DFT results

crystal & system & method & remark & ¹⁷O quadrupole coupling constant (C_Q) [MHz] \\
\hline
amorphous-phase InGaZnO$_{4}$ & O atom (bonded to 2 In, 1 Ga and 1 Zn; 2.77 Å from the defect) at an O vacancy holding one H (charge -1; as H on metal; the missing O was bonded to 2 In and 1 Ga; nearest metals Ga at 2.1 Å, Ga at 2.3 Å, In at 2.6 Å, In at 2.8 Å and In at 3.5 Å) & HSE06 on r2SCAN geometries & such values missed their lab check; a learned potential made the glass; it may ionize in a larger cell; metals trap two of the electrons, and in HSE06 such forms are almost never as stable as charge +1 & 5.55 \\